DFT results

r2SCAN predicts that EuP₆N₁₂H₄ (Fmm2) has an elastic constant C44 of 49.1 GPa, an elastic constant C55 of 91.2 GPa and an elastic constant C66 of 52.0 GPa. r2SCAN gives CaTi₄N₆ (Cmcm) an elastic constant C11 of 507 GPa, an elastic constant C12 of 100 GPa, an elastic constant C13 of 123 GPa, an elastic constant C22 of 437 GPa, an elastic constant C23 of 130 GPa and an elastic constant C33 of 309 GPa. r²SCAN+rVV10 gives La₆SbAs₃Se₂ (C2/m) an elastic constant C46 of 22.0 GPa. r²SCAN+U+rVV10 gives MnInBr₃ (Pnma) an elastic constant C11 of 27.4 GPa, an elastic constant C12 of 17.6 GPa, an elastic constant C13 of 16.5 GPa, an elastic constant C22 of 44.0 GPa, an elastic constant C23 of 14.5 GPa and an elastic constant C33 of 34.6 GPa.